Simulation summary

compound & space group & system & theory & result \\
\hline
ReO$_{3}$Br & Cm, No. 8 & compare: mixture & PBEsol against the same mixture & formation energy with respect to competing phases (PBEsol) 162 meV per atom \\
CoSiF6 & C2/m & - & r2SCAN+U & magnetic moment per atom 0.00 μB/atom \\